Calculated properties

indium interstitial close to the amorphous HfO$_{2}$/amorphous In$_{3}$GaZn$_{2}$O$_{8}$ interface, 1.0 Å into the amorphous HfO2 from interface 1, bonded to 4 O at charge +3, bonded to 1 In + 3 O at charge +1
functional: TASK
remark: one site in one model; a metastable level in HSE06; includes a wider rearrangement of the stack; not converged with the cell's size; the same calculation in HSE06 missed its lab check
(+3/+2) charge transition level above the VBM of amorphous In$_{3}$GaZn$_{2}$O$_{8}$: 1.13 eV
(+2/+1) charge transition level above the VBM of amorphous In$_{3}$GaZn$_{2}$O$_{8}$: 0.63 eV